Q: What does r²SCAN+SOC give for CdAl4As4Se (R3m)?
A: The intrinsic carrier concentration at 900 K is 8.8e+14 per cm³.

Task: estimate the HSE06+SOC result for holes in MgHgCd2S4 (I-42m).
Answer: 300 K Seebeck coefficient when doped to 1e+18 carriers per cubic centimeter 591 μV K⁻¹, 300 K Seebeck coefficient when doped to 1e+19 carriers per cubic centimeter 395 μV K⁻¹, 300 K Seebeck coefficient when doped to 1e+20 carriers per cubic centimeter 215 μV K⁻¹ and 300 K Seebeck coefficient when doped to 1e+21 carriers per cubic centimeter 76 μV K⁻¹

Task: estimate the r²SCAN result for NdMnSbO (P4/nmm) (at 600 K).
Answer: κL 2.9 W/(m K), lattice contribution to thermal conductivity in the isotopically pure limit 3.0 W/(m K), lattice thermal conductivity including grain-boundary scattering (100 nm grains) 2.3 W/(m K), thermal diffusivity due to phonons 1.5 mm²/s, CV per unit volume 1.93 MJ/(m³ K) and heat-capacity-weighted mean anharmonic linewidth relative to frequency (%) 2.7

Task: estimate the PBEsol+SOC result for Au1 Ca3 Ge2 In3 (#189).
Answer: a-axis resistivity at 300 K 24 micro-ohm cm and c-axis resistivity at 300 K 23 micro-ohm cm

Task: estimate the r²SCAN+rVV10 and PBEsol+U result for As2 Fe1 O1 (#26).
Answer: wavenumber of the most intense infrared band 504 1/cm, absolute infrared intensity of the most intense band 901 km/mol, summed IR intensity ΣI_IR 1822 km/mol and highest infrared-active longitudinal optical mode frequency 562 1/cm

Q: What does r²SCAN give for Al2 Au2 Ce1 (#129)?
A: The rms thermal displacement of Ce atoms parallel to c at 298 K is 0.090 Å, the u_rms of Ce perpendicular to c at 298 K is 0.084 Å, the rms thermal displacement of Au atoms parallel to c at 298 K is 0.095 Å, the u_rms of Au perpendicular to c at 298 K is 0.095 Å, the rms thermal displacement of Al atoms parallel to c at 298 K is 0.093 Å and the u_rms of Al perpendicular to c at 298 K is 0.095 Å.

Q: What does HSE06+SOC give for free carriers (electrons) in Cu2 O14 Sr9 Zn4 (#12)?
A: The peak τ-scaled power factor σS²/τ at 300 K is 4.1 ×10¹⁰ W/(m K² s), the peak τ-scaled power factor σS²/τ at 600 K is 9.1 ×10¹⁰ W/(m K² s) and the peak τ-scaled power factor σS²/τ at 900 K is 13 ×10¹⁰ W/(m K² s).

Task: estimate the r²SCAN+U result for Ba4 Co1 Nb1 O8 (#65).
Answer: average on-site harmonic force constant for barium 110 N/m, average on-site harmonic force constant for cobalt 204 N/m, average on-site harmonic force constant for niobium 445 N/m and average on-site harmonic force constant for oxygen 141 N/m

Task: estimate the r²SCAN result for scandium orthoaluminate (ScAlO3) (#11).
Answer: largest phonon frequency in the Brillouin zone 904 1/cm, highest zone-centre LO frequency 904 1/cm, average phonon wavenumber 438 1/cm, Debye temperature θD from the average phonon frequency 840 K, width of the largest phonon bandgap 0 1/cm and zero-point energy correction 81.4 meV atom⁻¹

Q: What does r²SCAN+SOC give for delafossite CuRhO2 (#166) (remark: The undoped crystal's own electrons and holes change the coefficient by 10 μV/K or more up to 10¹⁹ per cm³ at 900 K, and the second set's often at heavier doping and lower temperature too. Those values, of which some even have their sign reversed, hang on the gap, and on giving electrons and holes the same relaxation time. r2SCAN usually makes a gap too narrow. HSE06 gives these bands a gap of 2.26 eV)?
A: The thermoelectric power of the undoped crystal at 600 K is -548 μV K⁻¹ and the thermoelectric power of the undoped crystal at 900 K is -390 μV K⁻¹.

Task: estimate the HSE06 result for Cu1 La1 S1 Se2 Sr1 (#63).
Answer: optical dielectric constant 6.22, refractive index 2.49, refractive index anisotropy (Δn) 0.127, below-gap reflectance 0.183 and electronic polarizability 22.6 Å³ per formula unit

Task: estimate the r²SCAN+SOC result for hole-type charge carriers in Ba2 Bi2 O2 S3 (#12).
Answer: peak τ-scaled power factor σS²/τ at 300 K 10 ×10¹⁰ W/(m K² s), peak τ-scaled power factor σS²/τ at 600 K 28 ×10¹⁰ W/(m K² s) and peak τ-scaled power factor σS²/τ at 900 K 40 ×10¹⁰ W/(m K² s)

Task: estimate the r²SCAN and HSE06 result for Au1 Ca1 F4 (#140).
Answer: optical dielectric constant 2.65, vibrational part of the static dielectric constant 3.95, refractive index 1.63, refractive index anisotropy (Δn) 0.086, below-gap reflectance 0.057 and electronic polarizability 7.16 Å³ per formula unit

Q: What does r²SCAN+U give for F6 Mo1 Sn1 (#12)?
A: The E_above_hull is 144 meV atom⁻¹, the density ρ is 3.65 g/cm³ and the E_form (SOC) is -2.558 eV atom⁻¹.

Q: What does r²SCAN+SOC give for hole-type charge carriers in Al2 Be1 N4 Si1 (#121)?
A: The 600 K Seebeck coefficient when doped to 1e+18 carriers per cubic centimeter is 823 μV K⁻¹, the 600 K Seebeck coefficient when doped to 1e+19 carriers per cubic centimeter is 625 μV K⁻¹, the 600 K Seebeck coefficient when doped to 1e+20 carriers per cubic centimeter is 427 μV K⁻¹ and the 600 K Seebeck coefficient when doped to 1e+21 carriers per cubic centimeter is 233 μV K⁻¹.

Q: What does r²SCAN+SOC give for free carriers (electrons) in As1 Ba2 Bi1 Zn1 (#11) (remark: The undoped crystal's own electrons and holes change the coefficient by 10 μV/K or more up to 10¹⁹ per cm³ at 600 K and up to 10²⁰ at 900 K, and the second set's often at heavier doping and lower temperature too. Those values, of which some even have their sign reversed, hang on the gap, and on giving electrons and holes the same relaxation time. r2SCAN usually makes a gap too narrow. HSE06 gives these bands a gap of 0.57 eV)?
A: The 300 K Seebeck coefficient when doped to 1e+18 carriers per cubic centimeter is -561 μV K⁻¹, the 300 K Seebeck coefficient when doped to 1e+19 carriers per cubic centimeter is -365 μV K⁻¹, the 300 K Seebeck coefficient when doped to 1e+20 carriers per cubic centimeter is -183 μV K⁻¹ and the 300 K Seebeck coefficient when doped to 1e+21 carriers per cubic centimeter is -52 μV K⁻¹.